Calculated properties

formula; system; functional; remark; dissociation energy at 0 K [eV]
the gas-phase dissociation GaMe2(Me-amd)⁺ → GaMe(Me-amd) + CH3⁺; Me-amd: N,N'-dimethylacetamidinato; ωB97M-V//ωB97X-D3(BJ); not checked against measurements; 5.69
gas-phase reaction MnCl(CO)5⁻ → MnCl(CO)4⁻ + CO; -; ωB97M-V//ωB97X-D3(BJ); not checked against measurements; 0.16